Calculated properties

Ca4PdAu2Ag (space group R-3m), (11-20) surface, 10.1 Å film by PET-OMat-S (machine-learned potential) → surface energy 0.50 J/m2
PdNiCu (110) (space group #107), slab thickness = 3.7 Å by r2SCAN → surface energy 1.83 J/m2
hafnium(IV) nitride (Hf$_3$N$_4$) (space group #166), (11-20) facet, slab thickness = 8.5 Å by r²SCAN+SOC (remark: doubtful: it includes the strain energy of another functional's geometry) → surface energy 2.39 J/m2
Na2Li2IrO4 (space group C2/m), (001) surface, 12.0 Å film by r2SCAN → surface energy 0.46 J/m2